Calculated properties

Task: estimate the r2SCAN+rVV10 result for Hg3S2Se in P-3m1 (remark: doubtful).
Answer: electronic density of states at the Fermi level N(E_F) 0.412 states/eV per atom

Q: What does PET-OMat-S (machine-learned potential) give for ordered Ta0.25Nb0.75N in Pmm2 (+4.5% isotropic strain within the (001) plane)?
A: The lowest optical-branch frequency at the BZ center (negative for an imaginary mode) is 144.9 cm⁻¹.